- Ga dangling bond with two As and one O back-bond near the Al2O3/Ga-terminated GaAs(001) interface, 0.5 Å into the GaAs from interface 2, the lower cation-terminated (001) face of GaAs against Al2O3, total charge 0, reaction: Ga• + NH3 → Ga-NH2 + H: r2SCAN+rVV10 (remark: one path at one site in one model; the released atom ends up bonded, not free; not checked against measurements) activation energy of the reverse reaction 0.39 eV